Calculated properties

## Hf3GeCN [P-3m1], Al substituting for Ge, 1 in 6
hybrid DFT (HSE06) results
remark: doubtful: it includes the strain energy of another functional's geometry
substitution energy: 0.09 eV

## KAgCdSe2 [#2], Li_Ag (site 2 of 2), 1/6 substitution
DFT (PBEsol) results
substitution energy: -1.43 eV

## Ti2WMoSe8 [Imm2], Pb substituting for Ti, 1 in 4
r²SCAN+rVV10 results
remark: doubtful: it includes the strain energy of another functional's geometry
substitution energy: 4.84 eV

## Rb3PtH5 [P4/mbm], Ga substituting for Pt, 1 in 4
PET-OMat-S (machine-learned potential) results
substitution energy: 1.31 eV

## MgZrAuAg [F-43m], Nb substituting for Zr, 1 in 8
hybrid DFT (HSE06) results
remark: doubtful: it includes the strain energy of another functional's geometry
substitution energy: 1.49 eV

## CdAs2 [#98], Hf_Cd, 1/8 substitution
DFT (r2SCAN) results
substitution energy: 0.94 eV

## SrCa2Pt9 [#12], Hf_Ca, 1/6 substitution
BEEF-vdW results
remark: doubtful: it includes the strain energy of another functional's geometry
substitution energy: 0.81 eV

## Ga5Al3As7Sb [#6], Sn_Al (site 1 of 3), 1/6 substitution
MS-PBEl results
remark: doubtful: it includes the strain energy of another functional's geometry
substitution energy: 1.67 eV

## W3Pd13 [Amm2], Nb substituting for W (next to 11 Pd and 1 W), 1 in 6
r²SCAN+D3(BJ) results
substitution energy: -1.47 eV

## gamma-InSe [#160], Zn_Se (site 2 of 2), 1/14 substitution
r²SCAN+D3(BJ) results
remark: doubtful
substitution energy: 3.37 eV

## AuAs2F12 [#2], Cl_F (site 5 of 6), 1/24 substitution
rVV10 results
substitution energy: 1.31 eV

## SrSnS3 [#148], vanadium on the tin site, 1/6 substitution
DFT (r2SCAN) results
substitution energy: -1.14 eV

## YPd2Al [#194], Ni_Al, 1/8 substitution
MACE-MPA-0 (machine-learned potential) results
substitution energy: 1.57 eV

## YGa3 [Pm-3m], Ca substituting for Y, 1 in 8
DFT (r2SCAN) results
substitution energy: 1.09 eV

## Sr3CaAg4 [#123], In_Ag, 1/16 substitution
r²SCAN+SOC results
remark: doubtful: it includes the strain energy of another functional's geometry
substitution energy: -0.58 eV

## RuCo2PtAl4 [C2/m], Ni substituting for Co, 1 in 8
MS-PBEl results
remark: doubtful: it includes the strain energy of another functional's geometry
substitution energy: -0.02 eV

## Cu2ZnSnS4 [I-42m], Cd substituting for Cu, 1 in 10
DFT (PBEsol) results
substitution energy: 0.28 eV

## Pt3NiAl4 [#123], Ag_Pt (14-fold site), 1/12 substitution
GAM results
remark: doubtful: it includes the strain energy of another functional's geometry
substitution energy: 1.67 eV

## Mg3Ge2 [#96], Si_Ge, 1/16 substitution
DFT (r2SCAN) results
remark: doubtful: it includes the strain energy of another functional's geometry
substitution energy: 0.33 eV

## W2Fe3Al2 [#160], Co_Fe (site 3 of 3), 1/12 substitution
mBEEF results
remark: doubtful: it includes the strain energy of another functional's geometry
substitution energy: -0.02 eV

## SnGe9Si2 [#115], In_Sn, 1/4 substitution
SCAN results
remark: doubtful: it includes the strain energy of another functional's geometry
substitution energy: 0.00 eV

## Sn2TiO4 [#135], Rh_Ti, 1/4 substitution
SevenNet-l3i5+D3(BJ) (machine-learned potential) results
substitution energy: 6.60 eV

## Cd2Zn4S3Se3 [#25], As_Se (site 2 of 3), 1/6 substitution
DFT (r2SCAN) results
substitution energy: 2.14 eV

## Fe5GaP [#123], Co_Fe (12-fold site), 1/20 substitution
hybrid DFT (HSE06) results
substitution energy: -0.29 eV